hydroxylated α-cristobalite SiO2(101) (single silanols, 4.9 OH/nm²), O atom (in C9H22O4V; bonded to H and V; accepting 2 H bonds from O, donating an H bond to O) of the adsorbed product of the step O-H* + VO(OiPr)3 → O-V(OH)(OiPr)3*, surface coverage 0.61 nm⁻² by r2SCAN on r2SCAN+rVV10 geometries (remark: the product may have lower forms) => ground-state Bader charge of O -1.24 e, net Bader charge of the core-ionized oxygen atom, core-hole charge included -0.82 e, adsorbate Bader electron gain in the core-hole state (overstates charge transfer) 0.16